Formula & System & Theory & Remark & CQ(¹¹B) [MHz] & Voronoi spin population of the atom [electrons] \\
\hline
c-BN & H in an interstitial position neighboring a B monovacancy, charge +1, spin 3/2, about C3v symmetry, nucleus: B with 4 N at 1.53 to 1.57 Å, 1.53 Å from the atom with the most spin, mean of 3 alike & r²SCAN on HSE06 geometries & a state with opposed spins is lower; not HSE06's ground state & 0.36 & -0.007 \\